First-principles data

At the DFT-PBEsol level, the point defect Ga_Zn (site 1 of 2) in BeMgTe₄Zn₂ [P3m1] (1 in 8) (remark: doubtful: the moment doesn't fit the electron count, so bands are partly filled on this k-mesh) shows a net magnetic moment of the simulation cell (spin only) of 0.547 μB and a largest single-site spin moment (m_max) of 0.115 μB. At the DFT-PBEsol level, a neutral S vacancy (site 1 of 3) in Cd2Zn2S3Te [Pm] (32-atom cell, from the pure elements) shows an E_form of 3.20 eV.